tetragonal Sc5Te (P4/mmm, no. 123) / DFT (r2SCAN) / ρλ along the c-axis: 24.68 10⁻¹⁶ Ω m²
hexagonal Rh (P63/mmc, no. 194), -2% biaxial strain parallel to (0001) / DFT (r2SCAN) / ρλ along the c-axis: 3.262 10⁻¹⁶ Ω m² / strain energy: 20.75 meV per atom / half-trace of the in-plane stress tensor (compression negative): -13.05 GPa
bcc V, -1.5% uniaxial strain parallel to [111] / AM05 / ρλ along the c-axis: 3.388 10⁻¹⁶ Ω m² / strain energy: 0.721 meV per atom / uniaxial stress σ (positive in tension): -1.106 GPa
AlLaZnIn2 (I4mm) / DFT (r2SCAN) / ρλ along the c-axis: 60.30 10⁻¹⁶ Ω m²
hexagonal SrAg2Al3 (P6/mmm, no. 191) / DFT (r2SCAN) / ρλ along the c-axis: 16.48 10⁻¹⁶ Ω m²
trigonal Ga3NAs2 (P3m1, no. 156), at p = 6 GPa / DFT (PBEsol) / ρλ along the c-axis: 135.6 10⁻¹⁶ Ω m²
hexagonal Zr2Ga (P63/mmc, no. 194) / DFT (PBEsol) / ρλ along the c-axis: 7.043 10⁻¹⁶ Ω m²
tetragonal Ti4CuGa (I422, no. 97) / DFT (r2SCAN) / ρλ along the c-axis: 10.59 10⁻¹⁶ Ω m²
rhombohedral Ca2RuZn3 (R-3m, no. 166) / DFT (r2SCAN) / ρλ along the c-axis: 17.36 10⁻¹⁶ Ω m²
Pd3Ag (I4/mmm) / DFT (PBEsol) / ρλ along the c-axis: 8.814 10⁻¹⁶ Ω m²
In2Au2Pd (P-3m1) / DFT (r2SCAN) / ρλ along the c-axis: 10.09 10⁻¹⁶ Ω m²
tetragonal Sr2Ag (I4/mcm, no. 140) / DFT (PBEsol) / ρλ along the c-axis: 19.87 10⁻¹⁶ Ω m²
tetragonal Ga3N2As (I-4m2, no. 119) / DFT (PBEsol) / ρλ along the c-axis: 175.2 10⁻¹⁶ Ω m²
hexagonal TiMoAl (P63/mmc, no. 194), lattice parameters set to TiNbAl values / DFT (r2SCAN) / ρλ along the c-axis: 18.18 10⁻¹⁶ Ω m²
tetragonal YIrCoSi2 (I-4m2, no. 119), lattice parameters set to CaIrCoSi2 values / DFT (PBEsol) / ρλ along the c-axis: 11.34 10⁻¹⁶ Ω m²
Ca2Ir3Si (R-3m) / DFT (r2SCAN) / ρλ along the c-axis: 12.81 10⁻¹⁶ Ω m²